Simulation summary

r²SCAN+rVV10 predicts that CaCuVTe₃ (P2₁/m) (temp. 300 K) has a lattice thermal conductivity of 1.1 W/(m K), an isotopically pure lattice thermal conductivity of 1.2 W/(m K), a lattice thermal conductivity in 100 nm grains of 0.93 W/(m K), a lattice thermal diffusivity of 0.72 mm²/s, an isochoric heat capacity of 1.59 MJ/(m³ K) and a heat capacity weighted anharmonic linewidth percent of frequency of 4.1. r2SCAN gives CuMgO₂ (I4₁/amd) (temp. 300 K) a median free path (heat carriers) of 61 nm, a median speed (heat carriers) of 3.6 km/s and a median lifetime (heat carriers) of 16 ps. r²SCAN+U+rVV10 predicts that AuTiF₆ (P1̄) has a mean on site force constant (Au) of 228 N/m, a mean on site force constant (Ti) of 456 N/m and a mean on site force constant (F) of 129 N/m. r2SCAN predicts that Ba₂PdF₆ (Cmce) has a mean on site force constant (Ba) of 110 N/m, a mean on site force constant (Pd) of 376 N/m and a mean on site force constant (F) of 91 N/m.